First-principles data

RhCl(CO)2* → Rh(CO)2* + Cl* on Rh(211) precovered with 7.5 CH3/nm², 1.07 nm² surface supercell
functional: rev-vdW-DF2
remark: this method missed its lab check on clean surfaces' barriers; the layer rearranges into a higher form than its reference, and a lower one may exist; the barrier may be too high, as the path starts above the reactants' lowest state; the saddle has no imaginary mode on a rigid slab
activation barrier from the adsorbed reactant: 0.33 eV